GGA-PBEsol run on YScN2 (P4/mmm) (remark: doubtful: it includes the strain energy of another functional's geometry) finished: formation enthalpy = -1.90 eV atom⁻¹
SevenNet-l3i5 (machine-learned potential) run on In2GaP3 (I-4m2), sulfur-for-phosphorus substitution (next to 4 In), site fraction 1/15 finished: ΔE_sub = -0.65 eV
GGA-PBEsol run on Al5GaN6 (P31m) finished: vt (polycrystal) = 5.586 km/s, θD^el = 840.7 K
HSE06@PBE run on SnZnSSe (R3m), isolated sheet, layer number N = 1 finished: computed smallest direct gap = 2.803 eV
GGA-PBEsol run on γ-germanium(IV) nitride finished: formation enthalpy = -0.11 eV atom⁻¹ [experimental value: Ge3N4 (phase not stated): formation enthalpy -0.0967 eV/atom (298 K)]
GGA-PBEsol run on In4CN3 (Pm-3m), neutral vacant carbon site, cell size N_atoms = 32 finished: near-Fermi-level density of states (DOS, window half-width ≈ 0.4 eV) = 0.149 states/eV per atom
GGA-PBEsol run on Nb3B2 (P4/mbm) finished: near-Fermi-level density of states (DOS, window half-width ≈ 0.4 eV) = 0.324 states/eV per atom
HSE06 hybrid DFT run on ordered CdTe0.5Se0.5 (Pmc2_1) finished: computed bandgap = 1.46 eV
HSE06 hybrid DFT run on ordered Sn0.375Si0.625 (P-43m), neutral vacant silicon site (next to 1 Si and 3 Sn), cell size N_atoms = 32 (remark: doubtful) finished: total magnetization of the cell = 0.500 μ_B, largest local magnetic moment (spin contribution) = 0.055 μ_B
GGA-PBEsol run on AuCuSn2 (Imm2) finished: near-Fermi-level density of states (DOS, window half-width ≈ 0.2 eV) = 0.310 states/eV per atom
GGA-PBEsol run on ordered Cd0.5Hg0.5S (Cm), bismuth-for-cadmium substitution (site 2 of 2), 25% Bi doping finished: cell parameter a = 15.79 angstrom, lattice parameter b = 4.220 angstrom, unit-cell edge length c = 7.135 angstrom, doped-site bond distance d_avg, averaged over the 4 nearest neighbours = 2.742 angstrom, relative change in mean atomic volume = 2.177 %
PBE+D3(BJ) run on Hf2Zr2S5Se3 (Cm), isolated sheet, 2-layer stack finished: ionization potential (IP) = 5.82 eV